Compound, Method, Oxygen coverage [ML]
O_ads on W(110) covered with one monolayer of Mo and then dosed with 56 L of O2 at 300 K, "kinetic Monte Carlo on r2SCAN (VASP, runs: 64)", 0.65